PBE predicts that HfZr2SiO8 (No. 25) (constrained to the HfZr2TiO8 lattice) has a mean NN distance of 2.013 angstrom and a mean distance d_avg of the 4 nearest atoms from the Si site of 1.953 angstrom.